DFT results

- Y3Sc2Al2N7 [R3m], -0.5% biaxial strain in the (0001) plane: PBE strain normal to the (0001) plane 0.215 %